{"formula": "Ti4BN3", "sg": "Pm-3m", "xc": "PET-MAD-S 1.6 (machine-learned potential)", "lowest Γ-point phonon frequency excluding acoustic modes (imaginary reported as negative) [1/cm]": 236.0}
{"formula": "indium gallium aluminum nitride In3GaAlN5", "sg": "R3m, #160", "xc": "GFN1-xTB (tight binding)", "mean atomic volume [Å^3/atom]": 15}